WSnS2Se2 in R3m was studied in SCAN+rVV10, where its V/N equals 21.7 A^3/atom.

Within optB88-vdW, TiRh2 in Cmmm is found to have a V/N of 14.6 A^3/atom.

Within r2SCAN+SOC, Ti3N in P6_322 is found to have a V/N of 13.8 A^3/atom.

Nb3MoRu2 in P4/mmm was studied in DFT-PBEsol, where its V/N equals 15.8 A^3/atom.

Ga2AlN2Sb in Cm was studied in DFT-r2SCAN, where its V/N equals 15.4 A^3/atom.

ScHf4Cu in P4/mmm was studied in DFT-PBEsol, where its V/N equals 20.1 A^3/atom.

AlP in P4_2/mnm was studied in SG4, where its V/N equals 21.3 A^3/atom.

RbK3Zn2As2H2 in Pm was studied in DFT (LDA), where its V/N equals 24.3 A^3/atom.

Within DFT (LDA), MgScSi2 in P4/mmm is found to have a V/N of 16.2 A^3/atom.

Cs3K3Br2ClI3 in Cm was studied in PET-OMAD-S (machine-learned potential), where its V/N equals 43.5 A^3/atom.

Within DFT-PBEsol, MgLa2Ga3 in P4/mmm is found to have a V/N of 22.8 A^3/atom.

Within TM, Mg3Nb2 in R-3m is found to have a V/N of 19.4 A^3/atom.

Within DFT (LDA), Ca4ZnCdAs4 in Cm is found to have a V/N of 22.9 A^3/atom.

Within optB88-vdW, AgCuAl2Te4 in I-4 (+2% biaxial strain parallel to (100)) is found to have a V/N of 30.7 A^3/atom.

Within PET-MAD-S 1.6 (machine-learned potential), Cs4Mg2Pb2As3P in Fmm2 is found to have a V/N of 34.1 A^3/atom.

RbHgScF6 in P312 (under uniaxial strain of -2.4% in the [11-20] direction) was studied in DFT-PBEsol, where its V/N equals 19.1 A^3/atom.